First-principles data

When Ba2YTaO6 (I4/m) is calculated with r2SCAN, the self-trapping energy of the hole polaron is 0.50 eV and the depth of the hole polaron level is 1.80 eV.